r²SCAN predicts that a Zn atom (bonded to 3 O and 1 H; to 4 O without the defect; 1.73 Å from the defect) at an O vacancy holding one H (charge +1; as H on metal; the missing O was bonded to 2 Ga and 1 Zn; nearest metals Ga at 1.6 Å, Ga at 2.0 Å, Zn at 2.5 Å, Zn at 3.1 Å and Zn at 3.3 Å) in Ga-Zn-O in the amorphous phase (Ga:Zn at. ratio 1:1) (remark: not checked against measurements; a learned potential made the glass; without the cell's charged background, about 0.2 eV higher per unit of positive charge; with the core hole its sign may differ) has an initial-state Zn 1s binding energy relative to the average for zinc in the defect-free film of 0.93 eV and an initial-state Zn 1s core-level shift (CLS) from the same atom's binding energy in the pristine structure of 0.83 eV.

r²SCAN gives a Zn atom (neighbours O at 1.92, 1.99 and 2.00 Å; H at 1.75 Å; nearest metal Zn at 3.02 Å; 1.75 Å from the defect) at an O vacancy holding two H (charge 0; as two H on metals; the missing O was bonded to 1 In and 3 Zn; nearest metals Zn at 1.9 Å, Zn at 2.0 Å, In at 2.1 Å, Zn at 2.7 Å and Zn at 2.9 Å) in In-Zn-O in the amorphous phase (In:Zn at. ratio 1:2) (remark: not checked against measurements; a learned potential made the glass; with the core hole its sign may differ) an initial-state Zn 1s binding energy relative to the average for zinc in the defect-free film of 0.95 eV and an initial-state Zn 1s core-level shift (CLS) from the same atom's binding energy in the pristine structure of 0.65 eV.